NbP (niobium monophosphide) [No. 187], neutral O interstitial, 36-atom cell by PBEsol => greatest distance moved by any host atom 0.105 Å